Task: estimate the rev-vdW-DF2//r2SCAN+rVV10 result for dimethylbis(methylcyclopentadienyl)hafnium adsorbed on a full inhibitor layer of acetic acid (bound by AcOH + OH* → C2H3O2* + H2O; 3.4 per nm²) on a-SiO$_2$ (4.1 OH/nm²) (lateral cell area: 1.45 nm²) (remark: not checked against measurements; one patch of a glass that a learned potential made; the slab has a lower form).
Answer: molecular adsorption energy (negative if bound) -0.79 eV

Task: estimate the ωB97M-V/SMD//B3LYP-D4 with 12 explicit outer waters result for the [Pt(NH$_3$)(H$_2$O)$_3$]2+ cation in aqueous media (square-planar geometry, singlet state).
Answer: total intrinsic atomic orbital charge on the outer waters 0.58 e

Q: What does rev-vdW-DF2//r2SCAN+rVV10 give for HfI4 adsorbed on a full inhibitor layer of bis(dimethylamino)dimethylsilane (bound by SiMe2(NMe2)2 → SiC4H12N* + C2H6N*; 1.3 per nm²), less one molecule per cell, on W (110), bare (lateral cell area: 1.48 nm²) (remark: not checked against measurements)?
A: The molecular adsorption energy (negative if bound) is -3.99 eV.

Task: estimate the r2SCAN result for a Ga atom (bonded to 4 O; 2.49 Å from the defect) at interstitial H (charge -1; as H on metal; nearest metals Ga at 1.6 Å, Zn at 1.7 Å, Ga at 2.5 Å, Ga at 3.0 Å and In at 3.0 Å) in a-InGaZnO (In:Ga:Zn = 2:3:1) (remark: not checked against measurements; a learned potential made the glass; usually not the lowest form at this charge; includes a lasting rearrangement of the glass; without the cell's charged background, about 0.2 eV higher per unit of positive charge; with the core hole its sign may differ).
Answer: initial-state Ga 1s binding-energy shift (relative to its element's mean in the defect-free film) 0.05 eV and initial-state Ga 1s binding-energy shift (relative to the same atom without the defect) 0.14 eV

Task: estimate the HSE06-D3(BJ)//r2SCAN+rVV10 result for the reaction [C2H3O2]* + Ru(tmm)(CO)3 → [C2H3O2]Ru(tmm)(CO)2* + CO (Ru(tmm)(CO)3 = tricarbonyl(trimethylenemethane)ruthenium) at a full inhibitor layer of acetic acid (bound by AcOH + OH* → C2H3O2* + H2O; 5.4 per nm²) on amorphous Al2O3 with 7.2 OH per nm² (1.11 nm² cell) (remark: not checked against measurements; one patch of a glass that a learned potential made; the reference layer relaxed to a lower form; the slab has a lower form).
Answer: reaction energy (from the separated reactants to the adsorbed products) 0.63 eV and reaction energy (from the separated reactants to the separated products) 0.79 eV

Task: estimate the ωB97M-V/C-PCM//B3LYP-D4 result for the aqueous cleavage of the Si-Si bond of SiH3-SiH3 (a cluster model of silicon) by water (extra explicit H2O: 3, medium: pure water, mechanism: direct with no adduct) (remark: this method missed its lab check; the change with temperature is unreliable).
Answer: log10 of the Eyring rate per bond in s⁻¹ (80 °C, in pure water) -9.5 and log10 of the Eyring rate per bond in s⁻¹ (160 °C, in pure water) -6.7

Task: estimate the scalar-relativistic CCSD(T) result for an isolated pair of neutral Cu and Kr atoms (lowest electronic state found, relative to the separate atoms) (remark: not checked against measurements).
Answer: interaction energy (0.35 Å apart) 4610.1 eV, interaction energy (0.4 Å apart) 3189.3 eV, interaction energy (0.45 Å apart) 2295.9 eV, interaction energy (0.5 Å apart) 1675.4 eV, interaction energy (0.6 Å apart) 938.7 eV and interaction energy (0.7 Å apart) 544.1 eV

Task: estimate the rev-vdW-DF2 result for Ta(NH$_3$)Br adsorbed on the N-terminated (10$\bar{1}$1) surface of ε-TaN (remark: this method missed its lab check).
Answer: formation energy (against Ta(s), HBr(g), NH3(g) and H2(g)) -2.72 eV

Q: What does HSE06 on r2SCAN geometries give for an O atom (bonded to 3 In and 1 Zn; 3.02 Å from the defect) at an O vacancy (charge 0; the missing O was bonded to 4 In; nearest metals In at 1.7 Å, In at 1.9 Å, In at 2.1 Å, In at 2.6 Å and Zn at 3.2 Å) in amorphous In-Ga-Zn oxide (In:Ga:Zn = 5:1:3) (remark: such values missed their lab check; a learned potential made the glass; it may ionize in a larger cell)?
A: The quadrupole coupling C_Q of ¹⁷O is 2.90 MHz.

Q: What does r2SCAN+rVV10 give for acetylacetone (enol) adsorbed on Ge(100)-(2×1), with one H on each dimer atom (molecularly adsorbed at 0.78 per nm²) (remark: not checked against measurements)?
A: The adsorption energy (negative if bound) is -0.46 eV.

Q: What does HSE06+rVV10 on r2SCAN+rVV10 geometries give for one sodium atom on an unsupported, defect-free hexagonal bilayer of SiO$_2$ (remark: the same calculation in r2SCAN+rVV10 missed its lab check)?
A: The binding energy (at its deepest site, against the free atom, positive if bound) is 0.08 eV and the energy relative to the free atom (at the transition state for passing through) is 0.57 eV.

Task: estimate the r2SCAN+rVV10 result for an unsupported ultrathin film of alpha-phase Ga$_2$O$_3$ (corundum, R$\bar{3}$c) consisting of 8 cation layers parallel to (01$\bar{1}$2) (indexed with a = 5.0 Å, b = 5.0 Å, c = 13.4 Å, coverage of 1 HF per 27 Å² on each surface) (remark: not checked against measurements).
Answer: change from the bulk in the spacing between cation layers 1 and 2 (counted from the surface, mean of both faces) -0.3 %, change from the bulk in the spacing between cation layers 2 and 3 (counted from the surface, mean of both faces) 0.7 %, change from the bulk in the spacing between cation layers 3 and 4 (counted from the surface, mean of both faces) -0.3 % and change from the bulk in the spacing between cation layers 4 and 5 (counted from the surface, mean of both faces) -0.2 %

Task: estimate the ωB97M-V//r2SCAN+rVV10 result for EtSH adsorbed on β-Si3N4(0001) with 6.0 OH and 6.0 NH per nm² (coverage 0.67 per nm², intact) (remark: not checked against measurements; the surface is metastable, as it has a lower form).
Answer: adsorption energy (negative if bound) -0.56 eV

Task: estimate the RPBE//rev-vdW-DF2 result for adsorbed N$_2$H$_4$ on Cu(111) (remark: the same calculation in rev-vdW-DF2 missed its lab check).
Answer: adsorption energy (negative if bound) -0.20 eV and formation energy (against NH3(g) and H2(g)) 1.81 eV

Q: What does r2SCAN+rVV10 give for the etch step *ZrF + HF(g) → *ZrF-F + H (on 1 O) (HF splitting its H-F bond; once the site has reacted with 1 HF) on unmodified ($\bar{1}$11) face of monoclinic-phase ZrO$_2$ (lateral cell area of 1.33 nm²)?
A: The length of the new Zr-F bond in the product is 2.26 Å.

Q: What does r2SCAN+rVV10 on rescaled rev-vdW-DF2 geometries give for a single substitutional Cl impurity in the surface plane of Ru(10$\bar{1}$0) (relaxed Cl position: off-site) (remark: the same calculation in rev-vdW-DF2 missed its lab check on pure metals; metastable, as the impurity lies lower away from the site)?
A: The substitution energy (Cl taken from gaseous HCl minus ½ H2, Ru returned to solid Ru) is -0.60 eV and the segregation energy (from the like site 4.6 Å deep, negative if this site is favored) is -5.24 eV.

Task: estimate the rev-vdW-DF2 result for MoF$_4$ on a tetragonal MoSi$_2$(110) surface terminated by both Mo and Si atoms.
Answer: shortest bond from adsorbate Mo to surface Si 2.50 Å, shortest bond from adsorbate Mo to surface Mo 2.95 Å, shortest bond from adsorbate F to surface Mo 2.21 Å and longest Mo-F bond length within the adsorbate 2.02 Å

Q: What does LAK + Boltzmann transport with a constant relaxation time give for D023-ZrGa$_3$ (r2SCAN-optimized geometry) (remark: the same calculation in r2SCAN missed its lab check on Hall coefficients for a constant mean free path; so anisotropic that a polycrystal's value can lie far from the mean)?
A: The ordinary weak-field Hall coefficient at 295 K (negative if electron-like) (field along a) is -4.40 ×10⁻¹⁰ m³/C, the ordinary weak-field Hall coefficient at 295 K (negative if electron-like) (field along c) is -2.06 ×10⁻¹⁰ m³/C and the ordinary weak-field Hall coefficient at 295 K (negative if electron-like) (averaged over directions) is -3.62 ×10⁻¹⁰ m³/C.

Task: estimate the r2SCAN+rVV10 result for a vacuum-separated Hf$_{0.5}$Zr$_{0.5}$O$_2$ (001) slab containing 2 cation planes and constructed from the non-centrosymmetric orthorhombic structure (space group Pca2_1) (pristine surfaces, after in-plane lattice relaxation, polar axis [001], Hf and Zr occupying alternate planes, areas and face polarity assigned from the unrelaxed cut) (remark: not checked against measurements; the film left that phase as it relaxed, and what it became depends on the search).
Answer: mean bond length in cation layer 1 (counted from the polarization's positive face) 2.049 Å and mean bond length in cation layer 2 (counted from the polarization's positive face) 2.049 Å

Q: What does r2SCAN give for cleavage on the (0001) plane of Bi [R$\bar{3}$m, rhombohedral] (A7 crystal structure, cut where the interlayer distance is 2.53 Å) (remark: not checked against measurements)?
A: The relaxed work of separation (both faces together, in the 1×1 cell) is 0.332 J/m², the rigid work of separation (both faces together, unrelaxed) is 0.333 J/m², the peak traction (in rigid separation) is 1.81 GPa, the opening at the peak traction is 0.69 Å and the rigid work of separation per broken bond is 0.12 eV.

Task: estimate the harmonic transition-state theory on optB88-vdW//rev-vdW-DF2 result for CCHCO(ads) → CHC(ads) + CO(ads) on Rh(111) (remark: the same calculation in rev-vdW-DF2 missed its lab check on barriers).
Answer: log10 of the forward rate constant in s⁻¹ (200 °C) 8.8, log10 of the forward rate constant in s⁻¹ (300 °C) 9.8, log10 of the forward rate constant in s⁻¹ (400 °C) 10.5 and log10 of the backward rate constant in s⁻¹ (300 °C, per site at unit coverages) 3.1

Q: What does r2SCAN give for an O atom (bonded to 1 Ga and 2 Zn; 3.14 Å from the defect) at interstitial H (charge +1; as a hydroxyl; nearest metals Zn at 2.5 Å, Zn at 2.5 Å, In at 2.6 Å, Zn at 2.7 Å and Ga at 3.1 Å) in non-crystalline InGaZnO$_4$ (remark: such values missed their lab check; a learned potential made the glass; includes a lasting rearrangement of the glass)?
A: The quadrupole coupling C_Q of ¹⁷O is 5.02 MHz and the field-gradient asymmetry η is 0.63.

Task: estimate the RPBE//rev-vdW-DF2 result for Ti(HBr)(NH)Br$_3$(ads) on TiN(100) with N/Ti termination (remark: the same calculation in rev-vdW-DF2 missed its lab check).
Answer: formation energy (against Ti(s), HBr(g), NH3(g) and H2(g)) -5.55 eV

Task: estimate the PBE0-D3(BJ)/SMD//B3LYP-D4 result for aqueous-phase Si–O bond scission in the SiO$_2$ model cluster Si(OH)$_3$-OSi(OH)$_3$ by H2O with the assistance of H$_2$PO$_4$⁻ (associative pathway, 3 additional explicit waters, etchant concentration 1 mol/L) (remark: this method missed its lab check).
Answer: Gibbs energy barrier at 25 °C (largest rise from the reactants or any minimum reached first) 71.9 kJ/mol and log10 of the Eyring rate per bond in s⁻¹ (25 °C, 1 mol/L of etchant) 0.2

Task: estimate the r2SCAN-D4//ωB97X-D3(BJ) result for the ionizing electron–AlH$_3$(CO) collision producing AlH$_3$ + CO⁺ + 2e in the gas phase (remark: not checked against measurements).
Answer: thermochemical threshold energy at 0 K 14.40 eV

Q: What does detailed balance with unit sticking on r2SCAN+rVV10//rev-vdW-DF2 give for CH$_2$CO adsorbed on RhSi(011) (MnP type, b < a < c setting) with Si termination (remark: the same calculation in rev-vdW-DF2 missed its lab check on binding energies)?
A: The log10 of the desorption rate constant in s⁻¹ (200 °C) is -1.6, the log10 of the desorption rate constant in s⁻¹ (300 °C) is 1.8 and the log10 of the desorption rate constant in s⁻¹ (400 °C) is 4.2.

Q: What does ωB97M-V//ωB97X-D3(BJ) give for the addition reaction RuO$_4$ + SiH$_2$Cl$_2$ → RuO$_3$(SiH$_2$ClO)Cl in the gas phase (remark: not checked against measurements)?
A: The activation enthalpy at 298 K (from separated reactants, singlet path) is 116.1 kJ/mol.

Task: estimate the RPBE//r2SCAN+rVV10 result for the (111) surface of cubic bixbyite In$_2$O$_3$, initially clean, following adsorption of 6.8 HF nm⁻² (lateral cell area of 1.78 nm²) (remark: a rebuilt layer, which a real surface needn't reach).
Answer: shift of the vacuum level from the unmodified surface (against the potential deep in the slab) 0.08 eV

Task: estimate the r2SCAN result for a Zn atom (bonded to 5 O; 3.81 Å from the defect) at interstitial H (charge -1; as a hydroxyl; nearest metals In at 2.3 Å, In at 2.5 Å, Zn at 2.5 Å, In at 2.6 Å and In at 2.8 Å) in a-InGaZnO (In:Ga:Zn = 4:2:3) (remark: not checked against measurements; a learned potential made the glass; metals trap two of the electrons, and in HSE06 such forms are almost never as stable as charge +1; without the cell's charged background, about 0.2 eV higher per unit of positive charge; with the core hole its sign may differ).
Answer: initial-state Zn 1s binding-energy shift (relative to its element's mean in the defect-free film) 0.10 eV and initial-state Zn 1s binding-energy shift (relative to the same atom without the defect) 0.18 eV

Q: What does PBEsol give for CaZrO$_3$ (perovskite) (pseudomorphic (001) layer, in-plane strain ε$_{xx}$ = ε$_{yy}$ = -3%, P21/m, pseudocubic axes b ≥ a, one domain, constant-strain conditions at 0 K) (remark: not checked against measurements)?
A: The mean static permittivity is 41.2, the static permittivity normal to the film is 50.8, the static permittivity along a is 22.6, the static permittivity along b is 50.0 and the static permittivity along c is 50.8.

Q: What does PBE0-D3(BJ) give for gaseous Ru(dmbd)(CO)3 (dmbd: 2,3-dimethylbutadiene)?
A: The dipole moment is 3.04 D, the HOMO energy is -6.58 eV, the calculated HOMO-LUMO gap is 5.87 eV, the zero-point energy is 445.9 kJ/mol and the standard entropy at 298 K is 492 J/(mol K).

Q: What does transition-state theory on ωB97M-V//r2SCAN+rVV10 give for the reaction AsH3 → AsH2* + H* on a-HfO$_2$ (6.7 OH/nm²) (10 Pa gas pressure, 1.19 nm² cell) (remark: r2SCAN+rVV10 missed its lab check on sticking probabilities; one patch of a glass that a learned potential made; the product can fall back, so it assumes a further step that takes 1 s; with estimated vibrations)?
A: The log10 of the net rate per site in s⁻¹, ignoring competing reactions (150 °C) is -29.0, the log10 of the net rate per site in s⁻¹, ignoring competing reactions (250 °C) is -25.8, the log10 of the net rate per site in s⁻¹, ignoring competing reactions (350 °C) is -23.5 and the log10 of the net rate per site in s⁻¹, ignoring competing reactions (450 °C) is -21.9.